We ran harmonic transition-state theory on rev-vdW-DF2 on the reaction Ti(N(CH3)2)2* + H* → Ti(N(CH3)2)* + HN(CH3)2* on N/Ti-terminated TiN(100) (remark: this method missed its lab check on barriers; the saddle is only one stage's, and another may be higher; DFT didn't follow the whole path) and found that its log10 k_fwd (s⁻¹ per site, unit coverages) at 200 °C is -5.6, its log10 k_fwd (s⁻¹ per site, unit coverages) at 300 °C is -2.3, its log10 k_fwd (s⁻¹ per site, unit coverages) at 400 °C is 0.1 and its log10 of the reverse rate constant in s⁻¹ at 300 °C, per site at unit coverages is 8.3. We ran r²SCAN on an In atom (bonded to 7 O; to 6 O without the defect; 3.34 Å from the defect) at an O vacancy holding two H (charge 0; as two H on metals; the missing O was bonded to 4 In; nearest metals In at 2.1 Å, In at 2.4 Å, In at 2.7 Å, In at 2.8 Å and In at 3.5 Å) in In2O3 in the amorphous state (remark: not checked against measurements; a learned potential made the glass; includes a lasting rearrangement of the glass; with the core hole its sign may differ) and found that its In 1s XPS binding energy shift (initial-state approximation) referenced to the mean of all In sites in the defect-free film is 0.22 eV and its initial-state indium 1s core-electron binding energy minus that of the same atom without the defect is -0.09 eV. When O_i–P_Si in α-quartz SiO2 (charge 0, spin 1/2, about C2 symmetry, nucleus: Si with 4 O at 1.61 Å, 3.39 Å from the atom with the most spin) is calculated with HSE (remark: the isotropic part lacks core polarization), the smallest-magnitude principal value of the ²⁹Si hyperfine tensor is 0.32 MHz, the ²⁹Si principal hyperfine coupling constant (intermediate in magnitude) is 0.35 MHz and the ²⁹Si principal hyperfine coupling constant of largest magnitude is -0.65 MHz. When a 5-atom Ag cluster on bare Si(100), with buckled dimers (p(2×2)) (lowest form found, unreacted with the surface) is calculated with GGA-PBEsol (remark: the same calculation in r2SCAN+rVV10 missed its lab check), the formation energy per metal atom (reference: bulk metal) is 0.19 eV, the cluster binding energy per atom with respect to atoms in vacuum (> 0 if bound) is 2.90 eV and the energy cost of dividing into two surface-bound clusters with 3 and 2 atoms is 0.89 eV. We ran HISS on Cl_O in amorphous In-Ga-Zn-O (In:Ga:Zn = 10:1:1) (at an O site originally bonded to In at 2.08 Å, Zn at 2.09 Å, In at 2.11 Å, In at 2.52 Å, Fermi level at the conduction band minimum, against ½Cl2 and ½O2) (remark: a learned potential made the glass; not checked against measurements; one site in one model; may include the glass's own relaxation; includes a lasting rearrangement of the glass) and found that its formation energy of the defect in the -1 charge state is 3.53 eV. We ran GGA-PBEsol on polar orthorhombic (Pca21) HfO2 with Cd on 3.12% of the cation sites and compensating vacancies on 1.56% of the O sites (stress-free, one quasi-random Hf31CdO63 cell, uniform polarization reversal through the tetragonal structure) (remark: the same calculation in r2SCAN+rVV10 missed its lab check; real films switch at far lower fields) and found that its ideal coercive field from the steepest point of the switching energy profile, forward is 15.7 MV/cm and its intrinsic switching field from the maximum slope of the energy path, backward is 14.1 MV/cm. We ran transition-state theory with Eckart tunneling on PW6B95-D3(BJ)//ωB97X-D3(BJ) on the gas-phase reaction H2O + cyclo[CH2SiH2CH2SiH2] → CH3SiH2CH2SiH2OH (second reactant: a molecular model of a carbosilane ring of two Si; surface modeled: a low-k organosilicate) (remark: not checked against measurements) and found that its common logarithm of the high-pressure limiting rate coefficient in cm³ molecule⁻¹ s⁻¹ at 100 °C is -31.5, its common logarithm of the high-pressure limiting rate coefficient in cm³ molecule⁻¹ s⁻¹ at 200 °C is -27.6, its common logarithm of the high-pressure limiting rate coefficient in cm³ molecule⁻¹ s⁻¹ at 300 °C is -25.1 and its common logarithm of the high-pressure limiting rate coefficient in cm³ molecule⁻¹ s⁻¹ at 400 °C is -23.3. We ran DD-r²SCAN on V_O–V_In in ZnGaInO4 (P2/m, No. 10) (ordered cation sublattice, sites In(6 O, d̄ = 2.19 Å) and O(3 In + 1 Zn, d̄ = 2.12 Å), M = 1 μB at q = +2 and 2 μB at q = +1, metastable state for q = +1) (remark: one charge is never the lowest (negative U); such values missed their lab check) and found that its reorganization energy in charge state +2, from the optimized geometry of charge state +1 is 1.14 eV, its Huang–Rhys factor on the q = +2 potential energy surface, starting from the q = +1 structure is 53, its effective phonon energy ħΩ in charge state +2, along the +2/+1 configuration coordinate is 18 meV, its effective phonon energy ħΩ in charge state +1, along the +2/+1 configuration coordinate is 17 meV and its PL band width W(0 K) for hole capture by the +1 state is 0.45 eV. When orthorhombic Pbca (antipolar) ZrO2 doped with Sn at a 3.12% cation-site fraction and made O-deficient by uncompensated vacancies on 1.56% of O sites (unstressed, disorder represented by a single Zr31SnO63 quasirandom cell) is calculated with r²SCAN (remark: not checked against measurements), the shortest edge length of the pseudo-cubic unit cell is 5.036 Å, the intermediate edge length of the pseudocubic cell is 5.111 Å and the longest pseudocubic lattice constant is 5.278 Å. We ran GGA-PBEsol on interstitial C at the coincidence interface of Si-terminated NiSi2(111) with Ti-terminated TiN(111) (one solute atom per 0.88 nm², matched at 7:12 surface cells, rotated by 10.9°, TiN strained by -2.8% and -2.8%) (remark: not checked against measurements; an idealized interface, with no sites tried inside the TiN) and found that its E_seg at the most stable site, relative to a bulk NiSi2 interstitial site (negative = bound) is -2.25 eV. When a free pair of neutral magnesium and platinum atoms (zero of energy at infinitely separated atoms, lowest electronic state obtained) is calculated with scalar-relativistic CCSD(T) (remark: not checked against measurements), the E_int at R = 0.6 Å is 764.0 eV, the E_int at R = 0.7 Å is 451.3 eV and the E_int at R = 0.8 Å is 278.0 eV. We ran HSE06 ΔSCF on r²SCAN+rVV10 geometries on a C atom (in C4H13N2Si; bonded to 3 H and N; one of 4 alike) of the adsorbed product of the step N-H* + SiH(NMe2)3 → N-SiH(NMe2)2* + HNMe2 on β-Si3N4(0001) slab terminated by 6.0 NH2 and 6.0 NH per square nanometer of surface (θ = 0.67 nm⁻²) (remark: its lab check passed, but had no case like this; the product may have lower forms) and found that its C 1s binding energy (referenced to the vacuum level of the adsorbate-free surface, calibrated to one measured line) is 290.24 eV. When an isolated pair of neutral Mn and Ba atoms (lowest electronic state found, relative to the separate atoms) is calculated with scalar-relativistic Hartree-Fock (remark: not checked against measurements), the E_int at R = 1.3 Å is 51.00 eV, the E_int at R = 1.4 Å is 35.82 eV, the E_int at R = 1.5 Å is 25.84 eV, the E_int at R = 1.6 Å is 19.19 eV, the E_int at R = 1.8 Å is 11.21 eV and the E_int at R = 2 Å is 6.784 eV. We ran scalar-relativistic r²SCAN on a free pair of neutral copper and selenium atoms (lowest state found, V(r)/(Z_1Z_2e²/4πε_0r)) (remark: not checked against measurements) and found that its screening function φ(0.6 Å) is 0.0365, its screening function φ(0.7 Å) is 0.0248, its screening function φ(0.8 Å) is 0.0164, its screening function φ(0.9 Å) is 0.0105, its screening function φ(1 Å) is 0.00688 and its screening function φ(1.1 Å) is 0.00458. We ran r²SCAN+rVV10//PBE0-D3(BJ) on the gas-phase reaction SiF3N(CH3)2 → SiF3NCH3 + CH3 and found that its ΔH_rxn at 298 K is 337.3 kJ mol⁻¹. We ran r²SCAN+rVV10 on WOCl4 adsorbed on Ru(0001) bearing a monolayer H overlayer in fcc hollows (adsorbed as the whole molecule, 0.99 per square nanometre) and found that its shortest adsorbate-surface Cl(ads)···Ru(surf) contact (non-bonded) is 3.73 Å, its largest change in tungsten-chlorine bond length on adsorption is 0.016 Å and its largest change in tungsten-oxygen bond length on adsorption is -0.002 Å. We ran r²SCAN on the MoP (21-34) twin boundary (WC type) and found that its nearest-neighbor Mo-Mo distance (shortest) is 2.90 Å, its shortest Mo-P contact is 2.32 Å and its nearest-neighbor P-P distance (shortest) is 2.25 Å. When a Ga atom (bonded to 4 O and 1 H; to 5 O without the defect; 2.01 Å from the defect) at an O vacancy holding one H (charge +1; as H on metal; the missing O was bonded to 3 Ga; nearest metals Ga at 1.7 Å, Ga at 2.0 Å, Ga at 2.0 Å, Ga at 2.9 Å and Ga at 3.1 Å) in Ga2O3 in the amorphous state is calculated with HSE06 on r²SCAN geometries (remark: such values missed their lab check; a learned potential made the glass), the ⁷¹Ga quadrupole coupling C_Q (eQV_zz/h) is 14.4 MHz. When one Ne atom in HfO2 in the amorphous state (at the transition state in the bottleneck of one simulation cell, centered 1.56 Å from the nearest atom of the unperturbed glass, shortest contact Ne···O 2.21 Å) is calculated with r²SCAN+rVV10 (remark: a learned potential made the glass; bonds of the glass change; the gas only turns or shifts at the saddle), the Ne Bader charge is -0.05 e, the largest shift in position of a host atom is 0.87 Å and the distortion energy of the glass matrix is 1.25 eV. We ran PBE0-D3(BJ)/SMD//B3LYP-D4 on the aqueous oxidation of the Si-Si bond of Si(OH)3-SiH3 (a cluster model of silicon) by H2O2 with HF (3 further explicit waters, etchant at 1 mol/L, its parts already together, multistep oxidation) (remark: this method missed its lab check) and found that its G(reactant complex) − G(separated reactants) at 25 °C is 8.8 kJ mol⁻¹, its Gibbs free energy difference ΔG at 25 °C of transition state 1 (Si-O formation accompanied by H transfer) with respect to the sum of the isolated reactants is 65.6 kJ mol⁻¹, its Gibbs free energy of the intermediate (adduct) relative to the separated reactants at 25 °C is 60.8 kJ mol⁻¹, its G(TS2) − G(separated reactants) at 25 °C (TS2: Si–O formation, Si–Si and O–O cleavage, 2 H transfers) is 79.5 kJ mol⁻¹ and its ΔG of the product complex vs. separated reactants (25 °C) is -521.9 kJ mol⁻¹. We ran r²SCAN on an O atom (bonded to 3 Ga; 3.08 Å from the defect) at an O vacancy holding one H (charge +1; as H on metal; the missing O was bonded to 3 Ga; nearest metals Ga at 1.8 Å, Ga at 2.2 Å, Ga at 2.4 Å, Ga at 3.3 Å and Ga at 3.5 Å) in non-crystalline Ga-Zn oxide of metal composition Ga:Zn = 5:1 (remark: not checked against measurements; a learned potential made the glass; without the cell's charged background, about 0.2 eV higher per unit of positive charge; with the core hole its sign may differ) and found that its O 1s XPS binding energy shift (initial-state approximation) referenced to the mean of all O sites in the defect-free film is 0.58 eV and its initial-state oxygen 1s core-electron binding energy minus that of the same atom without the defect is 0.00 eV. When the 8-formula-unit SrTiO3 perovskite supercell with 4 Ca substituted for Sr (0% equibiaxial strain in the (111) film plane, single quasirandom cell in space group P1, a ≤ b ≤ c in the pseudocubic frame) is calculated with GGA-PBEsol (remark: not checked against measurements; the perovskite cell's tilts and polarity may come from its cation order), the mean metal–anion–metal bridging angle between octahedra is 160.3 ° and the greatest deviation of any interaxial angle from 90° is 0.4 °. We ran ωB97M(2)//PBE0-D3(BJ) on the gas-phase reaction Fe(CO)4 → Fe(CO)3 + CO (remark: this method missed its lab check; a ground state's spin is unsure) and found that its reaction enthalpy for bond cleavage at 298 K is 193.3 kJ mol⁻¹. We ran transition-state theory on optB88-vdW//r²SCAN+rVV10 on Mo(CO)6 adsorbed on a full inhibitor layer of acetic acid (bound by AcOH → C2H3O2* + ½ H2; 7.4 per nm²), less one molecule per cell, on pristine W(110) (in-plane cell area 1.48 nm²) (remark: not checked against measurements; with estimated vibrations) and found that its log10 of the first-order rate constant for molecular desorption in s⁻¹ at 150 °C is 12.2.